Computed values

DLPNO-CCSD(T)/CBS//B3LYP-D4 plus ωB97M-V/SMD solvation gives Si-Si oxidation in the SiH(SiH3)2-SiH3 silicon cluster model by H2O2(aq) (oxidation in a single concerted step, etchant 1 M, no additional explicit water) (remark: this method missed its lab check; another saddle is lower in this method) a Gibbs energy barrier at 25 °C (largest rise from the reactants or any minimum reached first) of 170.7 kJ/mol and a log10 of the Eyring rate per bond in s⁻¹ (25 °C, 1 mol/L of etchant) of -17.1.

ωB97M-V/SMD//B3LYP-D4 gives the aqueous cleavage of the Si-O bond of Si(OSiH3)F2-OSiH3 (a cluster model of SiO2) by HF2⁻ (2 further explicit waters, etchant at 1 mol/L, an alternative to the lowest path found, associative path) (remark: this method missed its lab check) a Gibbs energy barrier at 25 °C (largest rise from the reactants or any minimum reached first) of 26.7 kJ/mol.

ωB97M-V/C-PCM//B3LYP-D4 predicts that the aqueous cleavage of the Ge-Si bond of GeH2(OH)-SiH3 (a cluster model of SiGe) by acid hydrolysis with H3O⁺ (3 further explicit waters, etchant at 1 mol/L, an alternative to the lowest path found, associative path) (remark: this method missed its lab check; rough, as a constrained structure stands in for a saddle; probably too high, as the hydronium must stay beside the bond; ωB97M-V's barriers for Ge and SiGe are far above those from measured etch rates) has a Gibbs energy barrier at 25 °C (largest rise from the reactants or any minimum reached first) of 217.2 kJ/mol.

r2SCAN-D4/SMD//B3LYP-D4 gives the aqueous oxidation of the Si-Si bond of SiH2(NH2)-SiH3 (a cluster model of silicon-rich nitride) by H2O2 (3 further explicit waters, etchant at 1 mol/L, multistep oxidation) (remark: this method missed its lab check; probably overstates the barrier, as another protonated group would leave first) a Gibbs energy barrier at 25 °C (largest rise from the reactants or any minimum reached first) of 59.7 kJ/mol and a log10 of the Eyring rate per bond in s⁻¹ (25 °C, 1 mol/L of etchant) of 2.3.

ωB97M-V/C-PCM//B3LYP-D4 gives aqueous-phase Ge–N bond scission by F⁻ in the model cluster GeF3-NHGe(OH)3 for the oxidised surface of germanium nitride (associative pathway, 3 additional explicit waters, etchant concentration 1 mol/L) (remark: this method missed its lab check) a Gibbs energy barrier at 25 °C (largest rise from the reactants or any minimum reached first) of 46.8 kJ/mol and a log10 of the Eyring rate per bond in s⁻¹ (25 °C, 1 mol/L of etchant) of 4.6.

LC-ωPBE-D3(BJ)/SMD//B3LYP-D4 gives the aqueous cleavage of the Si-O bond of Si(OH)2-O in the ring Si(OH)2O(SiH2O)3 (a cluster model of SiO2) by HF2⁻ with NH4⁺ (3 extra explicit H2O, [preassociated etchant] = 1 M, associative alternative to the lowest-energy path found) (remark: this method missed its lab check) a Gibbs energy barrier at 25 °C (largest rise from the reactants or any minimum reached first) of 52.7 kJ/mol.

LC-ωPBE-D3(BJ)/SMD//B3LYP-D4 predicts that the aqueous cleavage of the Ge-Ge bond of GeH3-GeH3 (a cluster model of germanium) by F⁻ with NH4⁺ (explicit solvation by 3 extra waters, 1 molar etchant in preassociated form, direct channel, not via an adduct) (remark: this method missed its lab check; ωB97M-V's barriers for Ge and SiGe are far above those from measured etch rates) has a Gibbs energy barrier at 25 °C (largest rise from the reactants or any minimum reached first) of 161.7 kJ/mol and a log10 of the Eyring rate per bond in s⁻¹ (25 °C, 1 mol/L of preassociated etchant) of -15.5.

DLPNO-CCSD(T)/CBS//B3LYP-D4 plus ωB97M-V/SMD solvation predicts that the wet-etch step in which liquid water breaks the Si-H bond of the silicon model cluster Si(SiH3)3-H (direct mechanism in pure water, no adduct, 2 extra explicit H2O) (remark: this method missed its lab check) has a Gibbs energy barrier at 25 °C (largest rise from the reactants or any minimum reached first) of 172.8 kJ/mol and a log10 of the Eyring rate per bond in s⁻¹ (25 °C, in pure water) of -17.5.

PBE0-D3(BJ)/SMD//B3LYP-D4 gives the cleavage of the Al–O bond by aqueous HF2⁻ in the AlCl2(H2O)-OAl(OH)2(H2O) cluster model of Al2O3 (pathway with the entering group first bound to the metal, at 1 M etchant with 3 more explicit waters) (remark: this method missed its lab check; the metal has fewer neighbors than in many solids, so may react far more easily than its film; the metal may hold too few waters; ωB97M-V's barriers on metals are below measured ones; forms with a further bridge, which can be much lower, were left out) a Gibbs energy barrier at 25 °C (largest rise from the reactants or any minimum reached first) of 26.8 kJ/mol and a log10 of the Eyring rate per bond in s⁻¹ (25 °C, 1 mol/L of etchant) of 8.1.

r2SCAN-D4/SMD//B3LYP-D4 gives the aqueous cleavage of the Si-O bond of Si-OH at a bridgehead of the cage Si(OSiH2O)3SiH (a cluster model of SiO2) by water (helped by H3PO4) (3 extra explicit H2O, [etchant] = 1 M, associative alternative to the lowest pathway found) (remark: this method missed its lab check) a Gibbs energy barrier at 25 °C (largest rise from the reactants or any minimum reached first) of 72.3 kJ/mol.

DLPNO-CCSD(T)/CBS//B3LYP-D4 plus ωB97M-V/SMD solvation gives the splitting of the Si–Cl bond in Si(SiH3)3–Cl (a cluster mimicking Si after halogen-based etching) on reaction with HF under aqueous conditions (no further explicit waters, etchant at 1 mol/L, direct path with no adduct) (remark: this method missed its lab check) a Gibbs energy barrier at 25 °C (largest rise from the reactants or any minimum reached first) of 167.5 kJ/mol and a log10 of the Eyring rate per bond in s⁻¹ (25 °C, 1 mol/L of etchant) of -16.6.

ωB97M-V/SMD//B3LYP-D4 gives the HF-assisted oxidation by H2O2 in water of the Ge-Si bond in a Ge(OH)3-SiH3 cluster representing SiGe (3 additional explicit waters, 1 M preassociated etchant, alternative (not the lowest) path, multistep oxidation) (remark: this method missed its lab check; rough, as a constrained structure stands in for a saddle; ωB97M-V's barriers for Ge and SiGe are far above those from measured etch rates) a Gibbs energy barrier at 25 °C (largest rise from the reactants or any minimum reached first) of 89.1 kJ/mol.

ωB97M-V/SMD//B3LYP-D4 gives the cleavage of the Zr–O bond by aqueous HF2⁻ in the Zr(OH)F2-OZr(OH)3 cluster model of ZrO2 (3 additional explicit waters, etchant concentration 1 mol L⁻¹, via initial coordination of the entering ligand to the metal, not the lowest route located) (remark: this method missed its lab check; the metal has fewer neighbors than in many solids, so may react far more easily than its film; the metal may hold too few waters; ωB97M-V's barriers on metals are below measured ones; forms with a further bridge, which can be much lower, were left out) a Gibbs energy barrier at 25 °C (largest rise from the reactants or any minimum reached first) of 45.7 kJ/mol.

DLPNO-CCSD(T)/CBS//B3LYP-D4 plus ωB97M-V/SMD solvation gives Si–C bond cleavage by HF in the low-k organosilicate cluster model Si(OH)3-CH3 in aqueous solution (no extra explicit waters, [etchant] = 1 mol/L, by an associative mechanism) (remark: this method missed its lab check) a Gibbs energy barrier at 25 °C (largest rise from the reactants or any minimum reached first) of 167.0 kJ/mol and a log10 of the Eyring rate per bond in s⁻¹ (25 °C, 1 mol/L of etchant) of -16.5.

r2SCAN-D4/SMD//B3LYP-D4 predicts that the Si-Si bond-breaking attack of OH⁻(aq) on the SiF3-SiH2F cluster model of silicon (3 extra explicit H2O, [etchant] = 1 M, associative alternative to the lowest pathway found) (remark: this method missed its lab check; rough, as a constrained structure stands in for a saddle) has a Gibbs energy barrier at 25 °C (largest rise from the reactants or any minimum reached first) of 84.3 kJ/mol.

ωB97M-V/SMD//B3LYP-D4 predicts that the aqueous cleavage of the Si-O bond of Si-OH at a corner of the cage Si4O6, whose other corners bear H (a cluster model of SiO2) by OH⁻ (microsolvated by 3 additional waters, etchant at 1 mol L⁻¹, second alternative to the lowest-energy path found, associative mechanism) (remark: this method missed its lab check) has a Gibbs energy barrier at 25 °C (largest rise from the reactants or any minimum reached first) of 66.3 kJ/mol.

ωB97M-V/SMD//B3LYP-D4 predicts that Al–N bond cleavage in AlCl2(H2O)-NHAl(OH)2(H2O) (a cluster model of AlN) by H3PO4 in aqueous solution (pathway with the entering group first bound to the metal, at 1 M etchant with 3 more explicit waters) (remark: this method missed its lab check; the metal has fewer neighbors than in many solids, so may react far more easily than its film; the metal may hold too few waters; ωB97M-V's barriers on metals are below measured ones; forms with a further bridge, which can be much lower, were left out) has a Gibbs energy barrier at 25 °C (largest rise from the reactants or any minimum reached first) of 59.0 kJ/mol and a log10 of the Eyring rate per bond in s⁻¹ (25 °C, 1 mol/L of etchant) of 2.5.

PBE0-D3(BJ)/SMD//B3LYP-D4 gives the aqueous cleavage of the Ge-O bond of Ge(OH)3-OGe(OH)3 (a cluster model of GeO2) by HF (1 further explicit water, etchant at 1 mol/L, an alternative to the lowest path found, associative path) (remark: this method missed its lab check) a Gibbs energy barrier at 25 °C (largest rise from the reactants or any minimum reached first) of 43.1 kJ/mol.

ωB97M-V/C-PCM//B3LYP-D4 gives aqueous H2O2 with HF oxidizing the Si-Si bond of the Si native-oxide model cluster SiH(OSiH3)2-SiH3 (microsolvated by 3 additional waters, 1 M etchant with its components preassociated, oxidation in a single step) (remark: this method missed its lab check) a Gibbs energy barrier at 25 °C (largest rise from the reactants or any minimum reached first) of 122.7 kJ/mol and a log10 of the Eyring rate per bond in s⁻¹ (25 °C, 1 mol/L of preassociated etchant) of -8.7.

r2SCAN-D4/SMD//B3LYP-D4 gives the aqueous cleavage of the Ge-H bond of GeH2(GeH3)-H (a cluster model of germanium) by F⁻ with NH4⁺ (3 further explicit waters, etchant at 1 mol/L, its parts already together, direct path with no adduct) (remark: this method missed its lab check; ωB97M-V's barriers for Ge and SiGe are far above those from measured etch rates) a Gibbs energy barrier at 25 °C (largest rise from the reactants or any minimum reached first) of 132.2 kJ/mol and a log10 of the Eyring rate per bond in s⁻¹ (25 °C, 1 mol/L of preassociated etchant) of -10.4.

DLPNO-CCSD(T)/CBS//B3LYP-D4 plus ωB97M-V/SMD solvation predicts that the aqueous cleavage of the Si-H bond of SiH3-H by F⁻ with NH4⁺ (reactants plus 3 explicit H2O, preformed etchant complex conc. 1 M, associative mechanism) (remark: this method missed its lab check) has a Gibbs energy barrier at 25 °C (largest rise from the reactants or any minimum reached first) of 92.8 kJ/mol and a log10 of the Eyring rate per bond in s⁻¹ (25 °C, 1 mol/L of preassociated etchant) of -3.5.

LC-ωPBE-D3(BJ)/SMD//B3LYP-D4 predicts that the aqueous cleavage of the Si-Si bond of SiHF-Si on an edge of a ten-atom cage cut from silicon and capped with H, as on a (100) face (a cluster model of silicon) by NH2O⁻ (3 further explicit waters, etchant at 1 mol/L, an alternative to the lowest path found, associative path) (remark: this method missed its lab check; rough, as a constrained structure stands in for a saddle) has a Gibbs energy barrier at 25 °C (largest rise from the reactants or any minimum reached first) of 66.0 kJ/mol.

ωB97M-V/SMD//B3LYP-D4 gives Sn–O bond cleavage in Sn(OH)3-OSn(OH)3 (a cluster model of SnO2) by HF in aqueous solution (1 further explicit water, etchant at 1 mol/L, an alternative to the lowest path found, a path on which the metal first binds the new group) (remark: this method missed its lab check; the metal has fewer neighbors than in many solids, so may react far more easily than its film; the metal may hold too few waters; ωB97M-V's barriers on metals are below measured ones; forms with a further bridge, which can be much lower, were left out) a Gibbs energy barrier at 25 °C (largest rise from the reactants or any minimum reached first) of 54.2 kJ/mol.

PBE0-D3(BJ)/SMD//B3LYP-D4 gives the aqueous cleavage of the Si-Ge bond of Si(OH)3-GeH3 (a cluster model of SiGe) by HF with H3O⁺ (3 further explicit waters, etchant at 1 mol/L, its parts already together, associative path) (remark: this method missed its lab check; ωB97M-V's barriers for Ge and SiGe are far above those from measured etch rates) a Gibbs energy barrier at 25 °C (largest rise from the reactants or any minimum reached first) of 78.3 kJ/mol and a log10 of the Eyring rate per bond in s⁻¹ (25 °C, 1 mol/L of preassociated etchant) of -0.9.

ωB97M-V/C-PCM//B3LYP-D4 predicts that the reaction of Si(OH)3-F with aqueous H3O⁺ that breaks the Si-F bond by acid hydrolysis (associative pathway, 2 additional explicit waters, etchant concentration 1 mol/L) (remark: this method missed its lab check; probably too high, as the hydronium must stay beside the bond) has a Gibbs energy barrier at 25 °C (largest rise from the reactants or any minimum reached first) of 88.4 kJ/mol and a log10 of the Eyring rate per bond in s⁻¹ (25 °C, 1 mol/L of etchant) of -2.7.

r2SCAN-D4/SMD//B3LYP-D4 gives the aqueous cleavage of the Y-O bond of Y(OH)2(H2O)-OY(OH)2(H2O) (a cluster model of Y2O3) by acid hydrolysis with H3O⁺ (3 further explicit waters, etchant at 1 mol/L, hydrolysis) (remark: this method missed its lab check; the metal has fewer neighbors than in many solids, so may react far more easily than its film; the metal may hold too few waters; ωB97M-V's barriers on metals are below measured ones; forms with a further bridge, which can be much lower, were left out) a Gibbs energy barrier at 25 °C (largest rise from the reactants or any minimum reached first) of 34.7 kJ/mol and a log10 of the Eyring rate per bond in s⁻¹ (25 °C, 1 mol/L of etchant) of 6.7.

ωB97M-V/SMD//B3LYP-D4 predicts that the aqueous oxidation of the Si-Ge bond of SiH2-Ge on an edge of a ten-atom cage cut from silicon and capped with H, as on a (100) face, with Si elsewhere (a cluster model of SiGe) by H2O2 (3 further explicit waters, etchant at 1 mol/L, multistep oxidation) (remark: this method missed its lab check; ωB97M-V's barriers for Ge and SiGe are far above those from measured etch rates) has a Gibbs energy barrier at 25 °C (largest rise from the reactants or any minimum reached first) of 116.5 kJ/mol, a log10 of the Eyring rate per bond in s⁻¹ (25 °C, 1 mol/L of etchant) of -7.6 and a log10 of the second-order Eyring rate constant per bond in L mol⁻¹ s⁻¹ (25 °C, dilute limit) of -7.6.

r2SCAN-D4/SMD//B3LYP-D4 gives breaking of the molybdenum-oxygen (Mo-O) bond of the MoO3 model cluster MoO2(OH)-OMoO2OH by ethanedioic acid in water (pathway with the entering group first bound to the metal, at 1 M etchant with 3 more explicit waters) (remark: this method missed its lab check; rough, as its top isn't a saddle; the metal has fewer neighbors than in many solids, so may react far more easily than its film; the metal may hold too few waters; ωB97M-V's barriers on metals are below measured ones; forms with a further bridge, which can be much lower, were left out) a Gibbs energy barrier at 25 °C (largest rise from the reactants or any minimum reached first) of 34.4 kJ/mol and a log10 of the Eyring rate per bond in s⁻¹ (25 °C, 1 mol/L of etchant) of 6.8.

LC-ωPBE-D3(BJ)/SMD//B3LYP-D4 gives the aqueous cleavage of the Si-N bond of SiCl(OH)2-NHSiH3 (a cluster model of nitride with leftover Cl) by H2PO4⁻ (associative pathway, 3 additional explicit waters, etchant concentration 1 mol/L) (remark: this method missed its lab check; ωB97M-V's Si-N barriers are far below those from measured etch rates) a Gibbs energy barrier at 25 °C (largest rise from the reactants or any minimum reached first) of 24.0 kJ/mol and a log10 of the Eyring rate per bond in s⁻¹ (25 °C, 1 mol/L of etchant) of 8.6.

LC-ωPBE-D3(BJ)/SMD//B3LYP-D4 predicts that H2O2-mediated Al-N cleavage of cluster AlF2(H2O)-NHAl(OH)2(H2O) (modelling AlN) in aqueous solution, O-O bond kept (3 additional explicit waters, etchant concentration 1 mol L⁻¹, via initial coordination of the entering ligand to the metal, not the lowest route located) (remark: this method missed its lab check; rough, as a constrained structure stands in for a saddle; the metal has fewer neighbors than in many solids, so may react far more easily than its film; the metal may hold too few waters; ωB97M-V's barriers on metals are below measured ones; forms with a further bridge, which can be much lower, were left out) has a Gibbs energy barrier at 25 °C (largest rise from the reactants or any minimum reached first) of 67.2 kJ/mol.

PBE0-D3(BJ)/SMD//B3LYP-D4 predicts that the Si-N cleavage reaction in silicon nitride wet etching by aqueous HF2⁻ (model cluster SiF3-NHSiH3) (2 extra explicit H2O, [etchant] = 1 M, associative alternative to the lowest pathway found) (remark: this method missed its lab check; ωB97M-V's Si-N barriers are far below those from measured etch rates) has a Gibbs energy barrier at 25 °C (largest rise from the reactants or any minimum reached first) of 32.8 kJ/mol.

DLPNO-CCSD(T)/CBS//B3LYP-D4 plus ωB97M-V/SMD solvation predicts that the aqueous cleavage of the Si-N bond of Si(NH2)2(OH)-NH2 (a cluster model of silicon nitride) by HF with H3O⁺ (3 further explicit waters, etchant at 1 mol/L, its parts already together, an alternative to the lowest path found, associative path) (remark: this method missed its lab check; ωB97M-V's Si-N barriers are far below those from measured etch rates) has a Gibbs energy barrier at 25 °C (largest rise from the reactants or any minimum reached first) of 39.6 kJ/mol.